Calculated properties

Formula & Symmetry & System & Method & Remark & Result & measured \\
\hline
Al$_{3}$NiBa$_{2}$O$_{8}$ & P2$_{1}$ & - & r²SCAN & - & maximum local spin moment 1.960 μ_B & - \\
Cd$_{3}$SeTe$_{2}$ & C222 & -3% biaxial strain in the (100) plane & bond-order (force field) & doubtful: it relaxed to a cell whose proportions differ from the given one's by over 8% & strain energy per atom 14.86 meV atom⁻¹; ⟨σ$_{∥}$⟩ (tension positive) -2.740 GPa & - \\
Na2CaSiO4 & I-42m & - & SevenNet-0 (machine-learned potential) & - & elastic stiffness constant C$_{11}$ 138.2 GPa; elastic stiffness constant C$_{12}$ -4.81 GPa; elastic stiffness constant C$_{13}$ 42.83 GPa; elastic stiffness constant C$_{33}$ 154.6 GPa; elastic stiffness constant C$_{44}$ 6.91 GPa & - \\
AlGa$_{5}$P$_{6}$ & Pm & -1.5% biaxial strain in the (001) plane & PBEsol & - & computed energy gap 1.31 eV & - \\
Sn$_{4}$CuAuNi$_{2}$ & P2/m & - & r²SCAN & - & E$_{form}$ -0.15 eV per atom & - \\
tetragonal BiOCl & P4/nmm & at 4 GPa & GW (G₀W₀@PBE) & - & computed energy gap 3.63 eV & BiOCl (tetragonal, P4/nmm) at ambient pressure: band gap = 3.2 eV \\
W4Mo3 & C2/m & +1.5% uniaxial strain along [001] & EAM (force field) & - & volume per atom 16.0 Å³ per atom & - \\
TiRuSrBaO$_{6}$ & F$\bar{4}$3m & - & MACE-MPA-0 (machine-learned potential) & - & lowest Γ-point phonon frequency excluding acoustic modes (imaginary reported as negative) 79.39 cm⁻¹ & - \\
Sc$_{3}$YLu$_{2}$O$_{9}$ & P3m1 & on the lattice of La2YSc3O9 & HSE06 & - & computed energy gap 4.82 eV & - \\
TlCr$_{2}$ & I4/mmm & +1.5% uniaxial strain along [001] & PBEsol & without LO-TO splitting & highest Γ-point phonon frequency 339 cm⁻¹ & - \\
SnTaHfO$_{6}$ & Imm2 & - & r²SCAN & - & volume per atom 10.7 Å³ per atom & - \\
Sn$_{3}$HfO$_{8}$ & R$\bar{3}$m & - & PBEsol & - & E$_{form}$ -2.00 eV per atom & - \\